Computed values

Calculations on the gas-phase dissociative ionization e⁻ + GeMe(OMe) → GeMe + OCH3⁺ (rearranged) + 2 e⁻ with PBE0-D3(BJ)//ωB97X-D3(BJ) (remark: not checked against measurements) yield a reaction threshold energy from thermochemistry at 0 K of 11.05 eV.